{"compound": "monoclinic Al3Pd7", "space_group": "C2/m", "system": "-2.4% (010) biaxial strain, out-of-plane dimension fixed", "method": "SevenNet-l3i5 (machine-learned potential)", "energy difference ΔE with respect to the unstrained lattice [meV per atom]": 18.63, "mean in-plane stress σ_∥ (positive = tensile) [GPa]": -8.953}
{"compound": "orthorhombic Ni2CoMoSi5", "space_group": "Imm2", "system": "-1% (100) biaxial strain", "method": "PET-OMat-S (machine-learned potential)", "energy difference ΔE with respect to the unstrained lattice [meV per atom]": 2.097, "mean in-plane stress σ_∥ (positive = tensile) [GPa]": -2.403}
{"compound": "monoclinic Ag4Pt4ScY3", "space_group": "Cm", "system": "+3.6% axial strain along [100] at fixed cross-section", "method": "PET-MAD-S 1.6 (machine-learned potential)", "energy difference ΔE with respect to the unstrained lattice [meV per atom]": 11.16, "uniaxial stress (tension positive) [GPa]": 4.854}
{"compound": "cubic cesium silicofluoride", "space_group": "Fm-3m", "system": "-2% (111) biaxial strain", "method": "DFT-PBEsol", "energy difference ΔE with respect to the unstrained lattice [meV per atom]": 1.423, "mean in-plane stress σ_∥ (positive = tensile) [GPa]": -0.610}
{"compound": "B1 zinc monoxide", "system": "uniaxial strain ∥ [001]: -0.75%", "method": "DFT (r2SCAN)", "energy difference ΔE with respect to the unstrained lattice [meV per atom]": 0.246, "uniaxial stress (tension positive) [GPa]": -1.097}
{"compound": "α-dibismuth tritelluride", "system": "uniaxial strain ∥ [0001]: +1.6%", "method": "GFN1-xTB (tight binding)", "energy difference ΔE with respect to the unstrained lattice [meV per atom]": 0.646, "uniaxial stress (tension positive) [GPa]": 0.438}
{"compound": "rhombohedral V3HfO6", "space_group": "R-3", "system": "-0.8% (0001) biaxial strain", "method": "DFT-PBEsol", "energy difference ΔE with respect to the unstrained lattice [meV per atom]": 1.441, "mean in-plane stress σ_∥ (positive = tensile) [GPa]": -2.179}
{"compound": "cubic tin(IV) oxide", "space_group": "Fd-3m", "system": "-3.6% axial strain along [110] at fixed cross-section", "method": "SevenNet-0 (machine-learned potential)", "energy difference ΔE with respect to the unstrained lattice [meV per atom]": 9.823, "uniaxial stress (tension positive) [GPa]": -5.812}